Simulation summary

r2SCAN run on CoNiSi4 [P4/mmm], neutral Si-on-Ni antisite (SiNi), 24-atom cell, from the pure elements (remark: doubtful: it includes the strain energy of another functional's geometry) finished: formation energy = 3.40 eV